crystal  case  method  remark  result
β-Si<sub>3</sub>N<sub>4</sub>(0001) surface with 6.0 NH<sub>2</sub> and 6.0 NH groups per nm²  etch step (*N)2(*NH)SiF + H2O(g) + H2O(g) → (*N)2SiF(OH)···*NH2 + H2O(g) (H2O adding across the Si-N back bond (to *NH), with a second H2O as the proton's relay), 1.50 nm² cell  HSE06-D3(BJ)//r²SCAN+rVV10  not checked against measurements  pre-reaction coadsorption energy of both molecules, negative when bound -0.92 eV; net reaction energy including product desorption, relative to the separated reactants 0.65 eV; final-state energy before desorption, relative to the separated reactants 0.20 eV; E<sub>des</sub>(product) 0.45 eV
α-quartz SiO2(0001) with 9.7 geminal silanols per nm²  etch step (*O)2SiF2 + HF(g) + HF(g) → (*O)SiF3 + *OH + HF(g) (HF breaking the Si-O back bond, with a second HF as the proton's relay), 1.44 nm² cell  r²SCAN+rVV10  not checked against measurements  pre-reaction coadsorption energy of both molecules, negative when bound -1.21 eV; net reaction energy including product desorption, relative to the separated reactants -0.09 eV; reaction energy from the separated reactants to the separated products, at the best site found -0.45 eV; final-state energy before desorption, relative to the separated reactants -0.54 eV
hydrogen-terminated silicon (111) with one Si-H bond per top-layer atom  etch step (*Si)GeH(OH)2 + HF(g) + H2O(g) → *SiH + GeHF(OH)2(g) + H2O(g) (HF breaking the last Ge-Si back bond, with H2O as the proton's relay), 1.15 nm² cell  HSE06-D3(BJ)//r²SCAN+rVV10 with a CCSD(T) cluster correction  not checked against measurements  ΔE<sub>ads</sub> of the co-adsorbed reactant pair (negative if favorable) -0.95 eV; energy of the separated products relative to the separated reactants -0.17 eV; adsorbed product complex energy with respect to the isolated reactants -0.84 eV; combined desorption energy of the two volatile products 0.67 eV
Si0.5Ge0.5(100)-(2×1), with one H on each dimer atom  etch step (*Si)2GeF2 + HF(g) + H2O(g) → (*Si)GeF3 + *SiH + H2O(g) (HF breaking the Ge-Si back bond, with H2O as the proton's relay; once the site has reacted with 1 HF), at a site where one Ge atom starts bonded to F at 1.74, F at 1.76, Si at 2.39, Si at 2.39 Å, 1.22 nm² cell  ωB97M-V//r²SCAN+rVV10  not checked against measurements; one random arrangement of the alloy  pre-reaction coadsorption energy of both molecules, negative when bound -0.96 eV; net reaction energy including product desorption, relative to the separated reactants -0.03 eV; reaction energy from the separated reactants to the separated products, at the best site found -0.34 eV; final-state energy before desorption, relative to the separated reactants -0.45 eV
Ge(110) with one H bonded to every outermost Ge atom  etch step (*Ge)GeF3 + HF(g) + NH3(g) → *GeH + GeF4(g) + NH3(g) (HF breaking the last Ge-Ge back bond, with NH3 as the proton's relay; once the site has reacted with 2 HF), 1.36 nm² cell  ωB97M-V//r²SCAN+rVV10  not checked against measurements  pre-reaction coadsorption energy of both molecules, negative when bound -0.95 eV; net reaction energy including product desorption, relative to the separated reactants -0.32 eV; final-state energy before desorption, relative to the separated reactants -0.80 eV; desorption energy (E<sub>des</sub>) of both product molecules 0.49 eV
chlorine-covered rutile TiO<sub>2</sub>(110) with 2.6 on-top and 2.6 bridge-site Cl atoms per nm²  etch step *TiCl2 + *O + HF(g) + H2O(g) → *TiCl2-F + *O-H + H2O(g) (HF splitting its H-F bond over TiCl2 and O, with H2O as the proton's relay), at a site where one Ti atom starts bonded to O at 1.83, O at 1.84, O at 1.96, O at 2.01, Cl at 2.47, Cl at 2.50 Å, 1.15 nm² cell  r²SCAN+rVV10  not checked against measurements; includes the strain of a crowded layer; sensitive to the slab's thickness  pre-reaction coadsorption energy of both molecules, negative when bound -2.33 eV
OH-terminated a-InGaZnO<sub>4</sub>, 6.9 OH/nm²  etch step *Zn + *OH + HF(g) + H2O(g) → *Zn-F + H2O(g) + H2O(g) (HF turning OH into H2O, with H2O as the proton's relay, with its F going to Zn), 1.16 nm² cell  ωB97M-V//r²SCAN+rVV10  not checked against measurements; one patch of a glass that a learned potential made; the surface is metastable, as it has a lower form  pre-reaction coadsorption energy of both molecules, negative when bound -1.60 eV; net reaction energy including product desorption, relative to the separated reactants 0.88 eV; reaction energy from the separated reactants to the separated products, at the best site found -0.31 eV; final-state energy before desorption, relative to the separated reactants -1.36 eV
OH-covered m-ZrO<sub>2</sub>(-111) with 4.5 nm⁻² bridge-bonded OH  etch step *Zr + *OH + HF(g) + NH3(g) → *Zr-F + H2O(g) + NH3(g) (HF turning OH into H2O, with NH3 as the proton's relay), 1.33 nm² cell  RPBE//r²SCAN+rVV10  not checked against measurements  pre-reaction coadsorption energy of both molecules, negative when bound -1.09 eV; net reaction energy including product desorption, relative to the separated reactants -0.70 eV; final-state energy before desorption, relative to the separated reactants -1.58 eV; desorption energy (E<sub>des</sub>) of both product molecules 0.88 eV